First-principles data

[r²SCAN+rVV10] Th5Bi3 in P63/mcm, no. 193, (11-22) facet: surface energy per unit area = 1.07 J/m²
[DFT-r2SCAN] LaNiN3 in C2/m, (001) surface, no spin: surface energy per unit area = 0.41 J/m²
[DFT-r2SCAN] Ca5Pt3 in P63/mcm, (11-22) surface: surface energy per unit area = 0.67 J/m²
[r²SCAN+rVV10] AcThO2N in P-3m1, no. 164, (0001) facet: surface energy per unit area = 0.92 J/m²
[DFT-r2SCAN] Pt3AgSn4 in P63/mmc, no. 194, (10-10) facet: surface energy per unit area = 0.94 J/m²
[DFT-PBEsol] MgPtGe in P-62m, no. 189, (10-11) facet: surface energy per unit area = 1.11 J/m²
[DFT-r2SCAN] SrRhSn4 in Cmcm, (112) surface: surface energy per unit area = 0.57 J/m²
[r²SCAN+rVV10] (CO2)(TeF6) in R-3, no. 148, (10-14) facet: surface energy per unit area = 0.08 J/m²
[DFT-r2SCAN] Ti2Os4SnSi in P4/mmm, no. 123, (001) facet: surface energy per unit area = 2.70 J/m²
[DFT-r2SCAN] Ti4Ir7Ge6 in Im-3m, (211) surface: surface energy per unit area = 1.73 J/m²
[DFT-r2SCAN] Co2MoAl in Fm-3m, no. 225, (331) facet: surface energy per unit area = 2.78 J/m²
[r²SCAN+rVV10] Y2MgAs2Te in P4/nmm, no. 129, (001) facet: surface energy per unit area = 0.28 J/m²